We ran SevenNet-l3i5 (machine-learned potential) on AlGaPAs in R3m, no. 160 and found that its volume per atom is 22.1 Å³ per atom.
When AlInGa₂N₂As₂ in Pmm2, no. 25 (superlattice with 1/1 periodicity) is calculated with DFT (PBEsol), the volume per atom is 17.3 Å³ per atom.
We ran DFT (PBEsol) on In2NSb in P-4m2 and found that its volume per atom is 23.7 Å³ per atom.
When Sn₂S₃Se in P3m1, no. 156 is calculated with PBE+D3(BJ), the volume per atom is 23.4 Å³ per atom.